Computed values

bare W(110) surface, reaction MoOF4 → MoOF3* + F* at a full inhibitor layer of acetic acid (bound by AcOH → C2H3O2* + ½ H2; 7.4 per nm²), surface cell area 1.48 nm², p = 10 Pa
functional: transition-state theory on optB88-vdW//r2SCAN+rVV10
remark: not checked against measurements; an unconfirmed saddle; each molecule is taken to wait as the bound ion; its electronic state is in doubt; the adsorbed precursor is ionized, so this holds only at about one per cell; the inhibitors move aside, over an unknown barrier; the top may be a constrained point on the way into the layer; with estimated vibrations
Arrhenius activation energy of the reaction from the adsorbed state (400 °C): 2.28 eV
log10 of the rate constant of the reaction from the adsorbed state in s⁻¹ (400 °C): -6.4
log10 of the forward rate per site in s⁻¹, ignoring the reverse reaction (400 °C): -8.8

Pd–Ta pair (neutral atoms, isolated), lowest state found, E(AB) − E(A) − E(B)
functional: scalar-relativistic Hartree-Fock
remark: not checked against measurements; lacks spin-orbit coupling, which matters here
interaction energy (1.1 Å apart): 142.7 eV
interaction energy (1.2 Å apart): 88.63 eV
interaction energy (1.3 Å apart): 55.05 eV
interaction energy (1.4 Å apart): 34.02 eV
interaction energy (1.5 Å apart): 20.90 eV
interaction energy (1.6 Å apart): 12.73 eV

gas-phase dissociative ionization e⁻ + Ru(CO)3(tBu-dad) → Ru(CO)3⁺ + tBu-dad + 2 e⁻, tBu-dad: 1,4-di-tert-butyl-1,4-diazabutadiene
functional: ωB97M-V//ωB97X-D3(BJ)
remark: not checked against measurements; far from the other functionals
thermochemical threshold energy at 0 K: 9.60 eV

diamond cubic Si (Fd-3m), Ge on Si's site next to interstitial C, charge +1, spin 1/2, about Cs symmetry, nucleus: Si with 4 Si at 2.29 to 2.36 Å, 3.39 Å from the atom with the most spin, mean of 2 alike
functional: r2SCAN on HSE06 geometries
remark: sensitive to the k-mesh; rough, as it's sensitive to the k-mesh; the isotropic part lacks core polarization
isotropic ²⁹Si hyperfine coupling a: -38.5 MHz
axial ²⁹Si hyperfine coupling b (A∥ = a + 2b): -5.53 MHz

bare Ru(0001) surface, band of the S-C stretch of CH2 bonded to C and S (mixed with the skeletal bend at Ru bonded to 9 Ru and S; one mode per cell) at the reacting site after the step EtSH → SEt* + H* (EtSH dissociates at a bond to H), supercell cross-section 1.0 nm²
functional: DFT-PBEsol
remark: the product may have lower forms
mean length of the stretching bonds: 1.834 Å

Sc(acac)3 adsorbed on Al/Sc-terminated Al3Sc(111) precovered with 1.5 acac per nm², 2.03 nm² cell, acac: acetylacetonate
functional: rev-vdW-DF2
shortest bond from adsorbate Sc to surface Al: 3.08 Å
shortest bond from adsorbate C to surface Sc: 2.43 Å
shortest bond from adsorbate O to surface Al: 1.87 Å
shortest bond from adsorbate C to surface Al: 2.17 Å
shortest bond from adsorbate O to surface Sc: 2.27 Å
longest C-C bond length within the adsorbate: 1.52 Å

gaseous FeF2(CO)3, name: tricarbonyldifluoroiron
functional: binary-encounter-Bethe (BEB) theory on Hartree-Fock orbitals with an ωB97M-V threshold
remark: not checked against measurements; Hartree-Fock's electronic state may differ from DFT's
total electron-impact ionization cross section at 70 eV: 11.2 Å²
total electron-impact ionization cross section at 100 eV: 12.0 Å²
total electron-impact ionization cross section at 200 eV: 11.1 Å²
total electron-impact ionization cross section at 500 eV: 7.38 Å²
total electron-impact ionization cross section at 1000 eV: 4.72 Å²

CoSi2(112) slab, fluorite structure, unreconstructed, vicinal to (111), terraces terminated by a complete Si-Co-Si trilayer, most stable edge termination in PBEsol at mid-range chemical potentials, lowest-coordinated atom 5-fold Si, Si excess of 1 per period relative to bulk plus terraces
functional: r2SCAN+rVV10 on rescaled PBEsol geometries
remark: not checked against measurements
surface energy (chemical potentials midway between the pure elements' limits): 2.24 J/m2